Computed values

monoclinic hafnium(IV) oxide (space group #14), indium-silicon pair (In_Hf–Si_Hf), charge -1, C1 symmetry, local vibrational mode: the highest of 2, mainly a stretch of O-Si by r2SCAN (remark: its lab check passed, but had no case like this) -> isotope shift of the harmonic wavenumber (³⁰Si in place of ²⁸Si at the defect's Si) -5.5 cm-1, isotope shift of the harmonic wavenumber (¹⁸O in place of ¹⁶O at an O 1.63 Å from the defect's Si) -40.2 cm-1
NH2 on Se's site in free-standing monolayer 2H-MoSe2 by rev-vdW-DF2 -> most stable charge with Fermi level in mid gap 1 e
quartz (silicon(IV) oxide) (space group #154), substitutional scandium impurity at the silicon site, charge +1, spin 1, about C1 symmetry, nucleus: O with 2 Si at 1.61 Å, 2.57 Å from the atom with the most spin by HSE06 (remark: a lower, rearranged state exists) -> principal ¹⁷O hyperfine value (smallest in size) -6.77 MHz, principal ¹⁷O hyperfine value (middle in size) -6.87 MHz, principal ¹⁷O hyperfine value (largest in size) -14.2 MHz, core-polarization part of the isotropic ¹⁷O hyperfine coupling 1.72 MHz
clean W(100) surface, one impact of a neutral 15 eV He atom, incident along the normal, on a line that passes 0.93 Å from W at the top and 1.44 Å from W 1.5 Å below the top, slab at 0 K, at the moment of the greatest force on the projectile by r2SCAN+rVV10 on r2SCAN geometries (remark: not checked against measurements; one trajectory, not a mean) -> potential energy (relative to the slab at rest and the projectile far away) 10.63 eV
one Li atom on free-standing monolayer 1H-MoS2 with three empty S columns about one ring, where it lands by r2SCAN+rVV10 (remark: this method missed its lab check) -> distance from the sheet's mid-plane 2.50 Å
amorphous In-Ga-Zn oxide (In:Ga:Zn = 10:1:1), 6 Zn atoms, defect-free, quenched sample 2 by HSE06 on r2SCAN geometries (remark: such values missed their lab check; a learned potential made the glass) -> mean size of the quadrupole coupling C_Q of ⁶⁷Zn (over all) 23.7 MHz, mean size of the quadrupole coupling C_Q of ⁶⁷Zn (over the 4 bonded to 4 O) 23.9 MHz
free pair of neutral oxygen and technetium atoms, lowest-energy state found, classical scattering from the repulsive branch, O incident on Tc at rest, as a function of laboratory energy by scalar-relativistic r2SCAN (remark: not checked against measurements) -> nuclear stopping cross section (at 116 eV) 68.7 eV Å², nuclear stopping cross section (at 349 eV) 131 eV Å², nuclear stopping cross section (at 1163 eV) 225 eV Å², nuclear stopping cross section (at 3490 eV) 306 eV Å²
gas-phase dissociation Si(NsBu2)⁻ → Si⁻ + NsBu2 by ωB97M-V//ωB97X-D3(BJ) (remark: not checked against measurements; a ground state's spin is unsure) -> dissociation energy at 0 K 2.67 eV
clean (-111) face of ZrO2 in the monoclinic phase, O atom (bonded to H and C, and to Zr of the surface; donating an H bond to O) of intact adsorbed hexafluoroacetylacetone (enol), adsorbate coverage of 0.75 per nm² by HSE06 ΔSCF on r2SCAN+rVV10 geometries (remark: not checked against measurements; at best metastable, as a reacted form is lower) -> core-level O 1s binding-energy shift (relative to O bonded to H and C in gaseous Hhfac) -1.98 eV
methyl-terminated OSG (SiCOH) with Me/Si ≈ 0.67 (Si27C18O45H54 cell), reaction Si-O + H2O → Si-OH + H-O of one molecule with one Si-O bond, precursor state, intact molecule beside a representative 1.61 Å bond in a 145° Si–O–Si bridge, target Si bound to 4 O, departing O to 2 Si by r2SCAN+rVV10 (remark: the glass is a bond-switching model) -> Bader charge of the attacked Si 3.27 e, Bader charge of the leaving O -1.64 e, Bader charge of the molecule's O -1.27 e, Bader charge of the transferred H 0.63 e
the reaction Ni(CH2CCH2)* → Ni* + CH2CCH2* on Ni-terminated δ-Ni2Si(100) (axes b < a < c) by r2SCAN+rVV10//rev-vdW-DF2 (remark: the same calculation in rev-vdW-DF2 missed its lab check) -> activation barrier from the adsorbed reactant 0.52 eV
clean Cu(111) surface, one impact of a neutral 25 eV H atom, incident along the normal, on a line that passes 0.71 Å from Cu at the top and 1.90 Å from Cu at the top, slab at 0 K by r2SCAN molecular dynamics (remark: not checked against measurements; the slab is thin for this impact; one trajectory, not a mean; leaves out the loss to the electrons, which may be larger) -> number of the slab's bonds left broken 0.00
Si(111) with one H bonded to every outermost Si atom, etch step (*Si)3SiF + HF(g) + NH3(g) → (*Si)2SiF2 + *SiH + NH3(g) (HF breaking the Si-Si back bond, with NH3 as the proton's relay), surface unit cell of 1.15 nm² by r2SCAN+rVV10 (remark: not checked against measurements) -> co-adsorption energy of both molecules before reaction (negative if bound) -0.96 eV, reaction energy (from the separated reactants to the separated products) -0.65 eV, reaction energy (from the separated reactants to the adsorbed products, before desorption) -0.94 eV, desorption energy of the gaseous product 0.29 eV
SiH2Br adsorbed on the Mo (321) facet by r2SCAN+rVV10//rev-vdW-DF2 (remark: the same calculation in rev-vdW-DF2 missed its lab check) -> formation energy (against SiH4(g), HBr(g) and H2(g)) -3.55 eV
clean (10-10) face of ZnO in the wurtzite structure, etch step HBr(g) → Br (on 1 Zn) + H (on 1 O) (HBr splitting its H-Br bond, starting over Zn and O), 1.34 nm² supercell by r2SCAN+rVV10 -> highest occupied level of the slab (before the step, relative to vacuum) -5.91 eV, lowest unoccupied level of the slab (before the step, relative to vacuum) -4.68 eV, change in the cell's outward dipole (with the products adsorbed, from the surface before the step) -0.40 e Å
amorphous In-Ga-Zn-O (In:Ga:Zn = 5:1:6), In atom (with a share of the trapped electrons; neighbours O at 2.10, 2.12 and 2.15 Å; nearest metal Zn at 2.91 Å; 3.0 Å from the defect) at interstitial H (charge -1; as a hydroxyl; nearest metals In at 2.5 Å, In at 2.6 Å, Zn at 2.6 Å, Zn at 2.7 Å and In at 2.9 Å) by r2SCAN (remark: a learned potential made the glass; it may ionize in a larger cell; metals trap two of the electrons, and in HSE06 such forms are almost never as stable as charge +1; includes a lasting rearrangement of the glass) -> gain of s electrons in the atom's sphere (relative to the same atom without the defect) 0.12
removal of one oxygen atom from an isolated YOF molecule to leave YF by B2GP-PLYP-D3(BJ)//ωB97X-D3(BJ) (remark: not checked against measurements) -> bond dissociation energy at 0 K 6.15 eV
electron-induced heterolytic cleavage PtOBr → PtBr⁺ + O⁻ in the gas phase by CCSD(T)//ωB97X-D3(BJ) (remark: not checked against measurements; some of this molecule's thresholds have a large triples correction; a ground state's spin is unsure) -> thermochemical threshold energy at 0 K 11.91 eV
reaction H2O* → OH* + H* on Si-terminated CoSi2(111) precovered with 5.4 SiCl per nm², 1.12 nm² surface supercell by optB88-vdW//rev-vdW-DF2 (remark: not checked against measurements) -> reaction energy (each species adsorbed separately) -0.49 eV
a-InGaZnO4 (cooling rate 270 K/ps), Ga atom (bonded to 5 O; 3.73 Å from the defect) at an O vacancy (charge 0; the missing O was bonded to 1 Ga and 2 Zn; nearest metals Ga at 1.5 Å, Zn at 1.7 Å, Zn at 1.9 Å, Ga at 2.7 Å and Ga at 2.7 Å) by r2SCAN (remark: such values missed their lab check; a learned potential made the glass; includes a lasting rearrangement of the glass) -> quadrupole coupling C_Q of ⁷¹Ga 20.3 MHz, field-gradient asymmetry η 0.27
gas-phase reaction NbCl5(NCMe) → NbCl5 + MeCN, NCMe: acetonitrile by a collision-limit estimate on ωB97M(2)//PBE0-D3(BJ) (remark: not checked against measurements) -> log10 of an upper bound on the high-pressure rate constant in s⁻¹ (200 °C) 8.7, log10 of an upper bound on the high-pressure rate constant in s⁻¹ (300 °C) 10.1, log10 of an upper bound on the high-pressure rate constant in s⁻¹ (400 °C) 11.1
clean TiN(100), reaction [C2H3O2]* + WCl5 → Cl* + [C2H3O2]WCl4* at a full inhibitor layer of acetic acid (bound by AcOH → C2H3O2* + ½ H2; 5.6 per nm²), A = 1.78 nm², P = 10 Pa by transition-state theory on optB88-vdW//r2SCAN+rVV10 (remark: not checked against measurements; an unconfirmed saddle; each molecule is taken to wait as the bound ion; in the adsorbed product the ligand only bridges to the surface; with estimated vibrations) -> log10 of the reverse rate constant in s⁻¹ (400 °C) 10.6
Al3Sc (space group Pm-3m), free-standing 1.02 nm thick (100) film, 5 atomic layers, both faces Al-terminated, with 6 O atoms/nm² adsorbed in an ordered layer on the top face by PBEsol on rescaled r2SCAN geometries -> density of states at the Fermi level (per atom of the conductor) 0.293 states/(eV atom)
dissociation of adsorbed C2H2 into adsorbed CHC and an adsorbed H atom on Si-terminated IrSi(011) (axes b < a < c) by r2SCAN+rVV10//rev-vdW-DF2 (remark: the same calculation in rev-vdW-DF2 missed its lab check) -> activation barrier from the adsorbed reactant 1.47 eV, energy of the transition state relative to the gas-phase reactant -1.13 eV
free pair of neutral selenium and barium atoms, state: lowest found, energy reference: free atoms by scalar-relativistic LDA (remark: not checked against measurements) -> interaction energy (2.2 Å apart) -3.085 eV, interaction energy (2.4 Å apart) -4.534 eV
clean RuAl(110), C atom (bonded to H, 2 C and Ru, and to Ru of the surface; one of 2 alike) of intact adsorbed (benzene)(1,3-cyclohexadiene)ruthenium, adsorbate coverage of 1.00 per nm² by r2SCAN ΔSCF on r2SCAN+rVV10 geometries (remark: its lab check passed, but had no case like this; partly dissociated, with a bond stretched by over 18%; at best metastable, as a reacted form is lower) -> core-level C 1s binding energy (from the Fermi level, calibrated to one measured line) 285.02 eV
gaseous AsEt, name: ethylarsenic by ωB97M-V without VV10//ωB97X-D3(BJ) -> dipole moment 1.15 D
2H-tungsten(IV) selenide (space group #194), substitutional tin impurity at the selenium site by HSE06 (remark: a charge may not be stable) -> highest stable charge 1 e
gas-phase ion-pair formation e⁻ + MoOCl(OiPr) → MoO(OiPr)⁺ + Cl⁻ + e⁻ by r2SCAN-D4//ωB97X-D3(BJ) (remark: not checked against measurements) -> thermochemical threshold energy at 0 K 8.36 eV
amorphous Ga-Zn oxide (Ga:Zn = 1:1), Zn atom (bonded to 4 O at 1.91 to 2.08 Å), defect-free, quenched sample 1 by r2SCAN (remark: such values missed their lab check; a learned potential made the glass) -> quadrupole coupling C_Q of ⁶⁷Zn -25.2 MHz, field-gradient asymmetry η 0.45
SiC (space group P63mc), recoiling C atom, 4H polytype, on one of the polytype's inequivalent sites, bonded to 4 Si, 192-atom cell at 0 K, kicked along [-0.03 -0.97 1 0.8], 57° from pointing at a bonded neighbour, on a line that passes 1.6 Å from the Si atom 4.1 Å ahead, one trajectory after a recoil of 22.6 eV by HSE06 on r2SCAN geometries (remark: not checked against measurements) -> energy stored in the relaxed damage 11.69 eV
amorphous-phase Ta2O5, reaction Ta-O + H2 → Ta-H + H-O of one molecule with one Ta-O bond, single typical site: bond length 2.02 Å, Ta under attack with 6 O neighbors, departing O with 2 Ta neighbors and a bond angle of 167° by rev-vdW-DF2 on r2SCAN+rVV10 geometries (remark: barely checked against measurements; a learned potential made the glass; probably about 0.2 eV too low, to judge by coupled cluster on molecules; the search is unsure in glasses with a metal; reducing the cations instead may be far more favourable; the attacked bond doesn't fully break; a higher saddle may lie on the way) -> transition-state energy (relative to the free gas and the empty glass) 2.36 eV, activation barrier (from the molecule's lowest state beside the bond) 2.36 eV